DFT results

Within DFT (PBEsol), cubic CaTi2SnO6 (Fm-3m) is found to have an enthalpy of formation of -2.76 eV atom⁻¹.